Computed values

TiGaB [P-6m2], +1% biaxial strain in the (0001) plane / LDA / density of states within about 0.2 eV of the Fermi energy 0.172 states/eV per atom / Fermi-surface average of vF 3.236 10⁵ m/s / strain energy 3.358 meV/atom / ⟨σ∥⟩ (tension positive) 4.461 GPa
Ta2NbIn [P4/mmm], lattice fixed to that of Zr2NbIn / GGA-PBEsol / density of states within about 0.2 eV of the Fermi energy 0.568 states/eV per atom / unscreened plasma energy averaged over polarisation directions 3.534 eV / in-plane Drude plasma frequency 3.962 eV / ⟨ρλ⟩ (orientational average) 17.12 10⁻¹⁶ Ω m² / (ρλ)_ab 13.71 10⁻¹⁶ Ω m²